Within r2SCAN+U+rVV10, Rb<sub>2</sub>Fe<sub>2</sub>I<sub>7</sub> [No. 8] is found to have an electric field gradient V<sub>zz</sub> at Rb of 1.91 ×10²¹ V/m², an asymmetry parameter of the electric field gradient at Rb of 0.71, a Rb quadrupolar coupling constant C<sub>Q</sub> (absolute value) of 6.17 MHz and a highest Rb NQR frequency of 3.34 MHz. Within r2SCAN, β-LaSc3(BO3)4 [R32] is found to have an electric field gradient V<sub>zz</sub> at La of -7.43 ×10²¹ V/m², an asymmetry parameter of the electric field gradient at La of 0.00, a La quadrupolar coupling constant C<sub>Q</sub> (absolute value) of 37.0 MHz, a highest La NQR frequency of 7.93 MHz, an electric field gradient V<sub>zz</sub> at Sc of -1.64 ×10²¹ V/m² and an asymmetry parameter of the electric field gradient at Sc of 0.20. Within r2SCAN+rVV10, KYGeS4 [P21, No. 4] is found to have an electric field gradient V<sub>zz</sub> at Ge of -2.88 ×10²¹ V/m², an asymmetry parameter of the electric field gradient at Ge of 0.77, a Ge quadrupolar coupling constant C<sub>Q</sub> (absolute value) of 13.7 MHz and a highest Ge NQR frequency of 2.17 MHz. Ni<sub>3</sub>Ge<sub>2</sub>S<sub>2</sub> [No. 166] was studied in r2SCAN, where its electric field gradient V<sub>zz</sub> at Ni equals 1.14 ×10²¹ V/m², its asymmetry parameter of the electric field gradient at Ni equals 0.26, its Ni quadrupolar coupling constant C<sub>Q</sub> (absolute value) equals 4.47 MHz, its highest Ni NQR frequency equals 2.26 MHz and its electric field gradient V<sub>zz</sub> at S equals 0.03 ×10²¹ V/m². Within r2SCAN, La<sub>2</sub>PdZn<sub>2</sub> [No. 12] is found to have an electric field gradient V<sub>zz</sub> at Pd of 11.7 ×10²¹ V/m², an asymmetry parameter of the electric field gradient at Pd of 0.02, a Pd quadrupolar coupling constant C<sub>Q</sub> (absolute value) of 187 MHz and a highest Pd NQR frequency of 56.1 MHz. La4AgGa3 [P4/mmm] was studied in r2SCAN, where its electric field gradient V<sub>zz</sub> at La equals 2.75 ×10²¹ V/m², its asymmetry parameter of the electric field gradient at La equals 0.55, its La quadrupolar coupling constant C<sub>Q</sub> (absolute value) equals 13.7 MHz, its highest La NQR frequency equals 2.85 MHz, its electric field gradient V<sub>zz</sub> at Ag equals -0.62 ×10²¹ V/m² and its asymmetry parameter of the electric field gradient at Ag equals 0.00. Within r2SCAN, Pt<sub>9</sub>GaAl<sub>2</sub> [No. 123] is found to have an electric field gradient V<sub>zz</sub> at Ga of 0.65 ×10²¹ V/m², an asymmetry parameter of the electric field gradient at Ga of 0.00, a Ga quadrupolar coupling constant C<sub>Q</sub> (absolute value) of 2.68 MHz, a highest Ga NQR frequency of 1.34 MHz, an electric field gradient V<sub>zz</sub> at Al of -0.10 ×10²¹ V/m² and an asymmetry parameter of the electric field gradient at Al of 0.00. Y<sub>4</sub>Pt<sub>3</sub>Ga [No. 25] was studied in r2SCAN, where its electric field gradient V<sub>zz</sub> at Ga equals 5.52 ×10²¹ V/m², its asymmetry parameter of the electric field gradient at Ga equals 0.21, its Ga quadrupolar coupling constant C<sub>Q</sub> (absolute value) equals 22.8 MHz and its highest Ga NQR frequency equals 11.5 MHz. Within r2SCAN+rVV10, K3HPo [Pm-3m] is found to have an electric field gradient V<sub>zz</sub> at K of -1.44 ×10²¹ V/m², an asymmetry parameter of the electric field gradient at K of 0.00, a K quadrupolar coupling constant C<sub>Q</sub> (absolute value) of 2.10 MHz, a highest K NQR frequency of 1.05 MHz, an electric field gradient V<sub>zz</sub> at H of 0.00 ×10²¹ V/m² and an electric field gradient V<sub>zz</sub> at Po of 0.00 ×10²¹ V/m². Ca<sub>2</sub>CuBe<sub>2</sub>P<sub>3</sub> [No. 194] was studied in r2SCAN, where its electric field gradient V<sub>zz</sub> at Ca equals -0.83 ×10²¹ V/m², its asymmetry parameter of the electric field gradient at Ca equals 0.00, its Ca quadrupolar coupling constant C<sub>Q</sub> (absolute value) equals 0.820 MHz, its highest Ca NQR frequency equals 0.176 MHz, its electric field gradient V<sub>zz</sub> at Cu equals 13.8 ×10²¹ V/m² and its asymmetry parameter of the electric field gradient at Cu equals 0.00. Rb4AgAuP2 [C2/m] was studied in r2SCAN+rVV10, where its electric field gradient V<sub>zz</sub> at Rb equals -3.35 ×10²¹ V/m², its asymmetry parameter of the electric field gradient at Rb equals 0.46, its Rb quadrupolar coupling constant C<sub>Q</sub> (absolute value) equals 10.8 MHz, its highest Rb NQR frequency equals 5.59 MHz, its electric field gradient V<sub>zz</sub> at Ag equals -24.2 ×10²¹ V/m² and its asymmetry parameter of the electric field gradient at Ag equals 0.15. Cs<sub>2</sub>Li<sub>2</sub>SiTe<sub>4</sub> [No. 2] was studied in r2SCAN+rVV10, where its electric field gradient V<sub>zz</sub> at Si equals -1.60 ×10²¹ V/m² and its asymmetry parameter of the electric field gradient at Si equals 0.58. RbCu3Se2 [P-3m1] was studied in r2SCAN+rVV10, where its electric field gradient V<sub>zz</sub> at Rb equals 1.11 ×10²¹ V/m², its asymmetry parameter of the electric field gradient at Rb equals 0.00, its Rb quadrupolar coupling constant C<sub>Q</sub> (absolute value) equals 3.57 MHz, its highest Rb NQR frequency equals 1.78 MHz, its electric field gradient V<sub>zz</sub> at Cu equals -7.10 ×10²¹ V/m² and its asymmetry parameter of the electric field gradient at Cu equals 0.01. Within r2SCAN, NiIn<sub>2</sub>S<sub>4</sub> (nickel thioindate) [No. 74] is found to have an electric field gradient V<sub>zz</sub> at Ni of -0.31 ×10²¹ V/m², an asymmetry parameter of the electric field gradient at Ni of 0.20, a Ni quadrupolar coupling constant C<sub>Q</sub> (absolute value) of 1.20 MHz and a highest Ni NQR frequency of 0.602 MHz. ScVRu [No. 63] was studied in r2SCAN, where its electric field gradient V<sub>zz</sub> at Sc equals -1.59 ×10²¹ V/m², its asymmetry parameter of the electric field gradient at Sc equals 0.41, its Sc quadrupolar coupling constant C<sub>Q</sub> (absolute value) equals 8.44 MHz, its highest Sc NQR frequency equals 1.78 MHz, its electric field gradient V<sub>zz</sub> at V equals -1.23 ×10²¹ V/m² and its asymmetry parameter of the electric field gradient at V equals 0.18. Sc<sub>4</sub>Ag<sub>3</sub>Al [No. 166] was studied in r2SCAN, where its electric field gradient V<sub>zz</sub> at Al equals -0.36 ×10²¹ V/m², its asymmetry parameter of the electric field gradient at Al equals 0.00, its Al quadrupolar coupling constant C<sub>Q</sub> (absolute value) equals 1.29 MHz and its highest Al NQR frequency equals 0.388 MHz.